## non-crystalline InGaZnO$_4$, O atom (bonded to 1 In, 1 Ga and 2 Zn; 3.92 Å from the defect) at an O vacancy holding one H (charge +1; as H on metal; the missing O was bonded to 1 In, 2 Ga and 1 Zn; nearest metals Zn at 2.0 Å, Ga at 2.2 Å, In at 2.3 Å, Zn at 3.3 Å and Ga at 3.4 Å)
HSE06 on r2SCAN geometries results
remark: such values missed their lab check; a learned potential made the glass; includes a lasting rearrangement of the glass
C_Q(¹⁷O): 2.04 MHz